Computed values

crystal; space group; case; theory; remark; result; measured
fluorite-type barium dichloride; -; -; DFT-r2SCAN; -; lattice constant a 7.333 Å; a = 7.34 Å (fluorite)
Na6AuCuO4; Cmmm; -; AM05; -; electron effective mass 1.02 m0; -
ditantalum silicide; I4/mcm, no. 140; substitutional Sn impurity at the Ta site, 1 of 16 replaced; DFT-r2SCAN; -; DOS within ~0.4 eV of EF 0.518 states/eV per atom; -
L10 PdPt; P4/mmm; (101) surface, 4.6 Å film; DFT-PBE; -; electron work function 5.43 eV; -
Co10AgPd3; Pm; -; DFT-PBE; -; "mean separation ⟨d⟩ between palladium and its 12 closest neighbors 2.656 Å; mean separation ⟨d⟩ between silver and its 12 closest neighbors 2.684 Å"; -
(101̄0)-oriented Hg₃Zn₂CdS₃Se₃ surface; P31m, no. 157; 18.5 Å slab; DFT (LDA); -; conduction band minimum below the vacuum level 4.78 eV; -
Ca₄SiI₃Br; P4̄3m, no. 215; -; PET-OMAD-S (machine-learned potential); -; heat of formation -1.09 eV atom⁻¹; -
TaNbC2; P-6m2; (11-20) surface, 5.5 Å film; DFT-r2SCAN; -; electron work function 4.01 eV; -
ordered Ge₀.₅Si₂.₅N₄; I4̄, no. 82; neutral Si vacancy (site 1 of 2), 28-atom host supercell; DFT (LDA); -; "net spin magnetic moment per cell 4 μ_B; maximum local spin moment 0.253 μ_B"; -
(100)-oriented PbSbO₂Br surface; I4mm, no. 107; 7.9 Å slab; DFT-PBE; -; "mean distance to the closest neighbouring atom 2.342 Å; film thickness measured between the outermost atomic centers 6.341 Å; shortest interatomic distance 1.979 Å"; -
(101̄1)-oriented ilmenite-type sodium metaniobate surface; R3̄, no. 148; 4.5 Å slab; DFT-PBE; -; valence band maximum below the vacuum level 6.47 eV; -
In₂AlAs₂Sb; Imm2, no. 44; neutral antisite As on the Sb sublattice, 30-atom simulation cell, with respect to the elemental phases; PBEsol+D3(BJ); doubtful: it includes the strain energy of another functional's geometry; E_f -0.16 eV; -
Ruddlesden–Popper Sr₃Ti₂O₇; -; substitutional La impurity at the Sr site (12-fold site), 1 of 6 replaced; MACE-MPA-0+D3(BJ) (machine-learned potential); -; substitution energy -1.21 eV; -
ScZn3; P63/mmc; (0001) surface, 8.6 Å film; DFT-PBE; -; DOS within ~0.2 eV of EF 0.416 states/eV per atom; -
BiSb₃S₃Te₃; -; neutral S vacancy (next to 2 Bi and 1 Sb) in a sheet, 20-atom host supercell; DFT-r2SCAN; -; "thickness between the outermost atoms 6.935 Å; average outward breathing displacement of the defect's nearest neighbours -0.089 Å; max. displacement of host atoms 0.272 Å"; -
(112̄0)-oriented ordered W₀.₅Mo₀.₅C surface; P6̄m2, no. 187; 8.7 Å slab; DFT-r2SCAN; -; specific surface energy 3.76 J/m^2; -